We ran r²SCAN on Zn4Pd2Ca (P4_2/mnm, no. 136) and found that its ratio of absorption cross-section to particle volume for a small sphere suspended in water at wavelengths of 400 to 700 nm is 22 μm²/μm³ and its ratio of absorption cross-section to particle volume for a small sphere suspended in water at wavelengths of 700 to 1350 nm is 5.9 μm²/μm³. We ran r²SCAN on Ga6Mg5 (Cmmm, no. 65) and found that its ratio of absorption cross-section to particle volume for a small sphere suspended in water at wavelengths of 400 to 700 nm is 11 μm²/μm³ and its ratio of absorption cross-section to particle volume for a small sphere suspended in water at wavelengths of 700 to 1350 nm is 4.7 μm²/μm³. When BeCsP (P4/nmm, no. 129) is calculated with r2SCAN+rVV10, the ratio of absorption cross-section to particle volume for a small sphere suspended in water at wavelengths of 400 to 700 nm is 7.2 μm²/μm³ and the ratio of absorption cross-section to particle volume for a small sphere suspended in water at wavelengths of 700 to 1350 nm is 6.6 μm²/μm³. We ran r²SCAN on Zn3Au2 (Cmcm, no. 63) and found that its ratio of absorption cross-section to particle volume for a small sphere suspended in water at wavelengths of 400 to 700 nm is 14 μm²/μm³ and its ratio of absorption cross-section to particle volume for a small sphere suspended in water at wavelengths of 700 to 1350 nm is 2.6 μm²/μm³. When Al4IrNiSr2 (Amm2, no. 38) is calculated with r²SCAN, the ratio of absorption cross-section to particle volume for a small sphere suspended in water at wavelengths of 400 to 700 nm is 26 μm²/μm³ and the ratio of absorption cross-section to particle volume for a small sphere suspended in water at wavelengths of 700 to 1350 nm is 6.6 μm²/μm³. When Ni5Lu (P6/mmm, no. 191) is calculated with r²SCAN, the ratio of absorption cross-section to particle volume for a small sphere suspended in water at wavelengths of 400 to 700 nm is 16 μm²/μm³ and the ratio of absorption cross-section to particle volume for a small sphere suspended in water at wavelengths of 700 to 1350 nm is 4.4 μm²/μm³. When BaPdAuIn (R3m) is calculated with r²SCAN, the ratio of absorption cross-section to particle volume for a small sphere suspended in water at wavelengths of 400 to 700 nm is 33 μm²/μm³ and the ratio of absorption cross-section to particle volume for a small sphere suspended in water at wavelengths of 700 to 1350 nm is 5.6 μm²/μm³. We ran r²SCAN on CdIrLa (Cmcm, no. 63) and found that its ratio of absorption cross-section to particle volume for a small sphere suspended in water at wavelengths of 400 to 700 nm is 13 μm²/μm³ and its ratio of absorption cross-section to particle volume for a small sphere suspended in water at wavelengths of 700 to 1350 nm is 4.7 μm²/μm³. We ran r2SCAN+rVV10 on Sc2PBr2 (P-3m1) and found that its ratio of absorption cross-section to particle volume for a small sphere suspended in water at wavelengths of 400 to 700 nm is 13 μm²/μm³ and its ratio of absorption cross-section to particle volume for a small sphere suspended in water at wavelengths of 700 to 1350 nm is 17 μm²/μm³. When Ga3Zn3Pd2Rh (P-62m, no. 189) is calculated with r²SCAN, the ratio of absorption cross-section to particle volume for a small sphere suspended in water at wavelengths of 400 to 700 nm is 19 μm²/μm³ and the ratio of absorption cross-section to particle volume for a small sphere suspended in water at wavelengths of 700 to 1350 nm is 4.3 μm²/μm³. We ran r²SCAN on Ir3Zr2Si4 (Cmce, no. 64) and found that its ratio of absorption cross-section to particle volume for a small sphere suspended in water at wavelengths of 400 to 700 nm is 13 μm²/μm³ and its ratio of absorption cross-section to particle volume for a small sphere suspended in water at wavelengths of 700 to 1350 nm is 4.4 μm²/μm³. When SnIr4Mg5 (C2/m, no. 12) is calculated with r²SCAN, the ratio of absorption cross-section to particle volume for a small sphere suspended in water at wavelengths of 400 to 700 nm is 21 μm²/μm³ and the ratio of absorption cross-section to particle volume for a small sphere suspended in water at wavelengths of 700 to 1350 nm is 4.8 μm²/μm³. We ran r²SCAN on BiIn3Pt4Sr2 (P-4m2, no. 115) and found that its ratio of absorption cross-section to particle volume for a small sphere suspended in water at wavelengths of 400 to 700 nm is 29 μm²/μm³ and its ratio of absorption cross-section to particle volume for a small sphere suspended in water at wavelengths of 700 to 1350 nm is 3.8 μm²/μm³. We ran r²SCAN on GaRh4Sc3 (R-3m, no. 166) and found that its ratio of absorption cross-section to particle volume for a small sphere suspended in water at wavelengths of 400 to 700 nm is 19 μm²/μm³ and its ratio of absorption cross-section to particle volume for a small sphere suspended in water at wavelengths of 700 to 1350 nm is 5.9 μm²/μm³. We ran r2SCAN+rVV10 on RhBaSb (P2_1/c, no. 14) and found that its ratio of absorption cross-section to particle volume for a small sphere suspended in water at wavelengths of 400 to 700 nm is 20 μm²/μm³ and its ratio of absorption cross-section to particle volume for a small sphere suspended in water at wavelengths of 700 to 1350 nm is 6.5 μm²/μm³. We ran r²SCAN on Rb2BaBi2O7 (I4/mmm) and found that its ratio of absorption cross-section to particle volume for a small sphere suspended in water at wavelengths of 400 to 700 nm is 5.4 μm²/μm³ and its ratio of absorption cross-section to particle volume for a small sphere suspended in water at wavelengths of 700 to 1350 nm is 4.8 μm²/μm³. We ran r²SCAN on Ni2ZrCaAs2 (P6_3/mmc, no. 194) and found that its ratio of absorption cross-section to particle volume for a small sphere suspended in water at wavelengths of 400 to 700 nm is 18 μm²/μm³ and its ratio of absorption cross-section to particle volume for a small sphere suspended in water at wavelengths of 700 to 1350 nm is 7.3 μm²/μm³. We ran r²SCAN on PtBaGe (P2_13, no. 198) and found that its ratio of absorption cross-section to particle volume for a small sphere suspended in water at wavelengths of 400 to 700 nm is 17 μm²/μm³ and its ratio of absorption cross-section to particle volume for a small sphere suspended in water at wavelengths of 700 to 1350 nm is 6.2 μm²/μm³. When ZnAuAg6Ba2 (C2/m, no. 12) is calculated with r²SCAN, the ratio of absorption cross-section to particle volume for a small sphere suspended in water at wavelengths of 400 to 700 nm is 39 μm²/μm³ and the ratio of absorption cross-section to particle volume for a small sphere suspended in water at wavelengths of 700 to 1350 nm is 5.3 μm²/μm³. We ran r²SCAN on Zn4Pd3MgLa2 (P-4m2, no. 115) and found that its ratio of absorption cross-section to particle volume for a small sphere suspended in water at wavelengths of 400 to 700 nm is 25 μm²/μm³ and its ratio of absorption cross-section to particle volume for a small sphere suspended in water at wavelengths of 700 to 1350 nm is 4.0 μm²/μm³. We ran r²SCAN on In2CdAg2 (C2/m, no. 12) and found that its ratio of absorption cross-section to particle volume for a small sphere suspended in water at wavelengths of 400 to 700 nm is 8.6 μm²/μm³ and its ratio of absorption cross-section to particle volume for a small sphere suspended in water at wavelengths of 700 to 1350 nm is 3.5 μm²/μm³. We ran r²SCAN on Ir2ScSi (Cmcm, no. 63) and found that its ratio of absorption cross-section to particle volume for a small sphere suspended in water at wavelengths of 400 to 700 nm is 14 μm²/μm³ and its ratio of absorption cross-section to particle volume for a small sphere suspended in water at wavelengths of 700 to 1350 nm is 6.6 μm²/μm³. We ran r²SCAN on AlCuFe2 (I4/mmm, no. 139) and found that its ratio of absorption cross-section to particle volume for a small sphere suspended in water at wavelengths of 400 to 700 nm is 21 μm²/μm³ and its ratio of absorption cross-section to particle volume for a small sphere suspended in water at wavelengths of 700 to 1350 nm is 5.3 μm²/μm³. When Y4SiSe3 (Cmmm, no. 65) is calculated with r²SCAN, the ratio of absorption cross-section to particle volume for a small sphere suspended in water at wavelengths of 400 to 700 nm is 18 μm²/μm³ and the ratio of absorption cross-section to particle volume for a small sphere suspended in water at wavelengths of 700 to 1350 nm is 19 μm²/μm³.